DFT results

CHfNW (P3m1) by DFT (r2SCAN) → density of states within about 0.2 eV of the Fermi energy 0.359 states/eV per atom, mean Fermi velocity ⟨vF⟩ 3.691 10⁵ m/s
Cr3Si-type GeV3 by DFT (PBEsol) → density of states within about 0.2 eV of the Fermi energy 1.495 states/eV per atom
Fe2IrAl (P4/mmm) by revPBE → density of states within about 0.2 eV of the Fermi energy 0.908 states/eV per atom, mean Fermi velocity ⟨vF⟩ 2.460 10⁵ m/s, spin polarisation of the electronic states near the Fermi level 29.20 %, highest spin magnetic moment among all atomic sites 2.053 μ_B
C3Nb2Zr (P-3m1) by DFT-LDA → density of states within about 0.2 eV of the Fermi energy 0.310 states/eV per atom
SSeTi (P6_3mc) by DFT (r2SCAN) (remark: doubtful) → density of states within about 0.2 eV of the Fermi energy 0.133 states/eV per atom
antifluorite magnesium plumbide, uniaxial strain ∥ [110]: +2%, transverse dimensions constant by r²SCAN+D3(BJ) → density of states within about 0.2 eV of the Fermi energy 0.043 states/eV per atom, strain-induced change in total energy 2.617 meV atom⁻¹, applied uniaxial stress (σ > 0 for tension) 1.552 GPa
ordered Zr0.5Ti0.5WSi2 (Pmm2), under biaxial strain of +0.5% in the (100) plane by DFT-LDA → density of states within about 0.2 eV of the Fermi energy 0.423 states/eV per atom, strain-induced change in total energy 0.793 meV atom⁻¹, average in-plane stress (tensile positive) 1.685 GPa
Ni2Pd (C2/c), under biaxial strain of +1.6% in the (010) plane by DFT (PBEsol) → density of states within about 0.2 eV of the Fermi energy 1.640 states/eV per atom, spin polarisation of the electronic states near the Fermi level -81.15 %, highest spin magnetic moment among all atomic sites 0.793 μ_B, strain-induced change in total energy 6.844 meV atom⁻¹, average in-plane stress (tensile positive) 5.951 GPa
L12 Ir3Zr by DFT (PBEsol) → density of states within about 0.2 eV of the Fermi energy 0.712 states/eV per atom, mean Fermi velocity ⟨vF⟩ 4.997 10⁵ m/s
C2SiTa (P3m1) by PW91 → density of states within about 0.2 eV of the Fermi energy 0.209 states/eV per atom
GePb3Sn2 (Imm2) by SCAN → density of states within about 0.2 eV of the Fermi energy 0.197 states/eV per atom
CrTaNb2N4 (R-3m) by DFT-LDA → density of states within about 0.2 eV of the Fermi energy 0.481 states/eV per atom, spin polarisation of the electronic states near the Fermi level 6.76 %, highest spin magnetic moment among all atomic sites 2.039 μ_B
ScGd (Pm-3m), on the lattice of AgGd by DFT (PBEsol) → density of states within about 0.2 eV of the Fermi energy 1.278 states/eV per atom, mean Fermi velocity ⟨vF⟩ 3.490 10⁵ m/s, spin polarisation of the electronic states near the Fermi level 5.66 %, highest spin magnetic moment among all atomic sites 7.069 μ_B
CoCrSeTe, free-standing 2D crystal by DFT (PBE) (remark: doubtful) → density of states within about 0.2 eV of the Fermi energy 0.477 states/eV per atom, spin polarisation of the electronic states near the Fermi level 67.91 %, highest spin magnetic moment among all atomic sites 2.550 μ_B
Ti4CrC5 (R-3m), -1.5% biaxial strain in the (0001) plane by DFT (PBE) (remark: doubtful) → density of states within about 0.2 eV of the Fermi energy 0.256 states/eV per atom, spin polarisation of the electronic states near the Fermi level 4.28 %, highest spin magnetic moment among all atomic sites 0.275 μ_B
TiGeSi (Fdd2), +1.5% uniaxial strain along [010], other dimensions held by DFT (PBE) → density of states within about 0.2 eV of the Fermi energy 0.374 states/eV per atom